gaseous AlF2Cl / RPBE//r2SCAN+rVV10 (remark: only r2SCAN+rVV10 has a lab check's verdict) / dimerisation energy per dimer formed, with bound dimers negative: -1.54 eV
gaseous GaF(NMe2)2 / r2SCAN+rVV10 / dimerisation energy per dimer formed, with bound dimers negative: -2.29 eV
gaseous InHF2 / r2SCAN+rVV10 / dimerisation energy per dimer formed, with bound dimers negative: -2.23 eV